Simulation summary

Within r2SCAN+rVV10, polar orthorhombic ZrO$_2$ (space group Pca2_1) with 3.12% of the cations replaced by Ge and 3.12% by Sn (stress-free, one quasi-random Zr30GeSnO64 cell) is found to have a CN_eff(O) of 3.3 and a mean bond length around O of 2.129 Å.
(Y, V):ZrO$_2$, antipolar orthorhombic Pbca, Y/(all cations) = 6.25%, V/(all cations) = 6.25% (stress-free, one quasi-random Zr28Y2V2O64 cell) was studied in r2SCAN+rVV10, where its CN_eff(O) equals 3.3 and its mean bond length around O equals 2.126 Å.
titanium-doped Hf$_{0.75}$Zr$_{0.25}$O$_2$, antipolar orthorhombic phase (Pbca), dopant concentration 6.25% of cation sites (stress-free, one quasi-random Hf23Zr7Ti2O64 cell) was studied in r2SCAN+rVV10, where its CN_eff(O) equals 3.4 and its mean bond length around O equals 2.126 Å.
Within r2SCAN+rVV10, antipolar orthorhombic (Pbca) Hf0.5Zr0.5O2 with Sr on 3.12% of the cation sites and compensating vacancies on 1.56% of the O sites (clamped to the polar phase's (001) plane at -1% biaxial strain, in its own lowest orientation, one quasi-random Zr16Hf15SrO63 cell) is found to have a CN_eff(O) of 3.4 and a mean bond length around O of 2.132 Å.